Simulation summary

[MACE-MPA-0 (machine-learned potential)] AuIn (space group P4/mmm), uniaxial strain ∥ [001]: +1% (remark: without LO-TO splitting): highest-frequency Γ mode without LO–TO splitting = 83 1/cm
[r2SCAN] Ba3PtCrO6 (space group C2/c): calculated Eg sampled on the k-grid (possibly larger than the full-zone gap, set to 0 when less than 0.1 eV) = 1.61 eV
[MACE-MPA-0 (machine-learned potential)] HfSnS4 (space group P-4m2), 6 GPa: volume per atom = 20 Å³ per atom
[r2SCAN] TiO2(B), -3% uniaxial deformation along [010], cell otherwise fixed: energy difference ΔE with respect to the unstrained lattice = 12.74 meV atom⁻¹, σ_uniaxial (tensile > 0) = -11.14 GPa
[PET-OMat-S (machine-learned potential)] AlVC2 (space group P3m1) (remark: without LO-TO splitting): highest-frequency Γ mode without LO–TO splitting = 692 1/cm
[rVV10] MoReS4 (space group P-6m2): a = 3.239 angstrom, lattice constant c = 12.20 angstrom, D_calc = 6.146 g cm⁻³, mean nearest-neighbour distance = 2.431 angstrom
[PBEsol] ScN (space group P63mc), constrained to the InN lattice: C33 = 128.7 GPa, C44 = 58.32 GPa, Hill-averaged Poisson ratio = 0.280, polycrystalline longitudinal elastic wave velocity vl = 7.336 km/s, S-wave velocity of the polycrystalline material = 4.056 km/s, θD from elastic constants = 539.6 K; vs experiment: unstrained ScN (Fm-3m): Debye temperature 721 K
[PBEsol] fluorite ZrO2, 6 GPa: electron band mass = 0.77 mₑ
[PBE+D3(BJ)] ordered In0.5Al0.5N (space group P3m1), uniaxial strain ∥ [0001]: -3%: volume per atom = 13 Å³ per atom
[BLYP] LiIrIn2 (space group Fm-3m): DOS within ~0.2 eV of EF = 0.449 states/eV per atom, average electron speed at the Fermi level = 7.742 10⁵ m/s
[PBE] ordered Mg0.5Zn0.5O (space group P-4m2), under biaxial strain of +1.5% in the (001) plane, other dimensions fixed: total (electronic + ionic) dielectric constant = 8
[r2SCAN] Fe2Ni5 (space group R-3m): DOS within ~0.2 eV of EF = 0.962 states/eV per atom, spin polarization near the Fermi level = -71.50 %, maximum atom-resolved spin moment = 2.791 μB